Computed values

Q: What does r2SCAN+rVV10//rev-vdW-DF2 give for the reaction Rh(cyclo[CH2CH2CHCHCH2CHCHCH])(acac)* → Rh(acac)* + cyclo[CH2CH2CHCHCH2CHCHCH]* on Rh(100) (acac: acetylacetonate) (remark: the same calculation in rev-vdW-DF2 missed its lab check; only an estimate, as no saddle converged)?
A: The barrier height from the adsorbed reactant to the transition state is 1.28 eV.

Q: What does r2SCAN+rVV10//rev-vdW-DF2 give for HCHO(a) → HCO(a) + H(a) on the Ir(111) surface with a preadsorbed chlorine density of 7.8 atoms/nm² (supercell area of 1.03 nm²) (remark: the same calculation in rev-vdW-DF2 missed its lab check on clean surfaces' barriers; the layer rearranges into a higher form than its reference, and a lower one may exist; an adsorbed state may be short-lived; the search may have missed a lower arrangement of the layer)?
A: The barrier height from the adsorbed reactant to the transition state is 0.38 eV.